Computed values

* orthorhombic Na3InO2 (#47): MACE-MPA-0 (machine-learned potential) bulk modulus 35 GPa